1. wurtzite AlN (space group P63mc), C on N's site next to Li on Al's site, charge -2, spin 1/2, about C3v symmetry, nucleus: Al with 1 C at 1.89 Å and 3 N at 1.89 to 1.94 Å, 1.89 Å from the atom with the most spin, mean of 3 alike: r²SCAN on HSE06 geometries (remark: the isotropic part lacks core polarization) ²⁷Al isotropic hyperfine coupling constant -36.5 MHz, ²⁷Al dipolar hyperfine coupling b (A∥ = a_iso + 2b) 1.63 MHz